Sc4In2AlGaN8 (Fmm2, orthorhombic) | r2SCAN | average distance between Ga and its 6 nearest neighbours: 2.243 Å
monoclinic GaAlO3 (C2/m) | PBEsol | average distance between Ga and its 6 nearest neighbours: 2.001 Å
Al3GaH12 (R-3m, rhombohedral) | PBE (remark: doubtful) | average distance between Ga and its 6 nearest neighbours: 1.742 Å
InGaAlAsSb2 (C222, orthorhombic) | r2SCAN | average distance between Ga and its 6 nearest neighbours: 2.932 Å
InGaO3 (Pna21, orthorhombic) | PBE | average distance between Ga and its 6 nearest neighbours: 2.040 Å
Sc8YGaN10 (P2/m, monoclinic) | PBEsol | average distance between Ga and its 6 nearest neighbours: 2.249 Å | average distance between Y and its 6 nearest neighbours: 2.318 Å
Sc8AlGaN10 (P-1, triclinic) | PBE | average distance between Ga and its 6 nearest neighbours: 2.220 Å
ScGaGeSiO7 (P1) | r2SCAN | average distance between Ga and its 6 nearest neighbours: 2.026 Å